Simulation summary

According to r2SCAN+rVV10, the (100) surface of CClF₃ in Cmc2₁, no. 36 has an E_surf of 0.08 J m-2. At the r2SCAN level, the (021) surface of Pr₂Ni₃Ge₅ in Ibam, no. 72 (no spin) shows an E_surf of 1.15 J m-2. At the r2SCAN level, the (011) surface of CdGeAsP in I212121 shows an E_surf of 0.73 J m-2. According to r2SCAN, the (0001) surface of Ti3PtC2 in P63/mmc has an E_surf of 2.04 J m-2. According to r2SCAN, the (121) surface of YNi3Si2 in Imma (no spin) has an E_surf of 1.69 J m-2. At the r2SCAN level, the (001) surface of Mn3Fe13 in Amm2 shows an E_surf of 2.15 J m-2. At the r2SCAN+U level, the (0001) surface of NaNi2IO6 in R-3 (remark: may be polar) shows an E_surf of 0.89 J m-2. According to r2SCAN, the (010) surface of K2Ta3Cl9 in C2/m has an E_surf of 0.12 J m-2. According to r2SCAN+rVV10, the (010) surface of CrB-type MoB has an E_surf of 3.16 J m-2. According to r2SCAN+rVV10, the (111) surface of half-Heusler YPtBi has an E_surf of 1.51 J m-2. According to r2SCAN, the (010) surface of Ag₂HgSiTe₂Se₂ in C2, no. 5 (remark: may be polar) has an E_surf of 0.27 J m-2. According to r2SCAN, the (010) surface of TiGeSi in Cmcm, no. 63 has an E_surf of 1.16 J m-2. According to r2SCAN, the (101̄2) surface of Ti₄TaOs in P3m1, no. 156 has an E_surf of 2.36 J m-2. At the r2SCAN level, the (11-20) surface of Sc3PtCu2 in P-3m1 shows an E_surf of 1.38 J m-2. According to r2SCAN, the (112) surface of NdRh₂Pd₄InB in P4mm, no. 99 has an E_surf of 1.56 J m-2. At the r2SCAN level, the (011̄) surface of Fe₁₃Si₂ in P1̄, no. 2 shows an E_surf of 2.49 J m-2. At the r2SCAN level, the (213̄0) surface of hexagonal MnSb shows an E_surf of 0.90 J m-2. At the r2SCAN level, the (201) surface of Zr₂Ti₂N₃ in C2/m, no. 12 shows an E_surf of 1.89 J m-2. At the r2SCAN level, the (110) surface of Na2MgGeO4 in Pc (remark: may be polar) shows an E_surf of 0.94 J m-2. According to r2SCAN+U, the (011̄) surface of LiCo(PO₄)(OH) in P1̄, no. 2 (no spin) (remark: may be polar) has an E_surf of 1.33 J m-2. According to r2SCAN, the (112̄3) surface of CaZnTeS in R3m, no. 160 has an E_surf of 0.50 J m-2. At the r2SCAN level, the (0001) surface of Ca₄HgSe₅ in R3m, no. 160 (remark: may be polar) shows an E_surf of 0.61 J m-2. According to r2SCAN, the (110) surface of PtIn₆Ga₂O₈ in Fm3̄m, no. 225 has an E_surf of 0.90 J m-2. According to r2SCAN, the (103) surface of Fe3CoAl4 in P4/mmm has an E_surf of 2.24 J m-2. At the r2SCAN+U+rVV10 level, the (110) surface of Rb₃Mn₂Cl₇ in I4/mmm, no. 139 shows an E_surf of 0.34 J m-2. According to PBEsol, the (010) surface of Tb₂Co₃Ge₅ in Ibam, no. 72 has an E_surf of 1.33 J m-2. According to r2SCAN+rVV10, the (011̄5) surface of Y₃N₂ in R3̄m, no. 166 has an E_surf of 1.22 J m-2. According to r2SCAN, the (0001) surface of Y₃RuO₆ in R3̄, no. 148 has an E_surf of 1.24 J m-2. According to r2SCAN, the (101̄3) surface of Sc₂Al in P6₃/mmc, no. 194 has an E_surf of 1.49 J m-2. At the r2SCAN level, the (100) surface of CaSnGeO₅ in C2/c, no. 15 shows an E_surf of 0.86 J m-2. At the r2SCAN+rVV10 level, the (010) surface of AgMg₂AlS₄ in Pmn2₁, no. 31 shows an E_surf of 0.68 J m-2. According to r2SCAN, the (011) surface of cementite (Fe₃C) in Pnma, no. 62 has an E_surf of 2.01 J m-2.